C dangling bond (backed by three Si, a C adatom over a second-layer C) with added H near the interface of SiO2 on the polar faces of 4H-SiC, depth 0.4 Å in a-SiO2 from interface 1, on Si-face 4H-SiC (0001) by HISS (remark: one site in one model; a lower structure may be missing; the defect moves or rebonds away from this site; the same calculation in HSE06 missed its lab check) -> (+2/0) charge transition level above the VBM of 4H-SiC 0.85 eV